DFT (r2SCAN) gives a Sn atom occupying an In lattice site neighboring a C atom occupying a P lattice site in InP (charge 0, C3v symmetry, local vibrational mode: the 2nd highest of 2, 2-fold degenerate) a proportion of the vibrational mode's kinetic energy localised on the carbon of the defect of 0.95.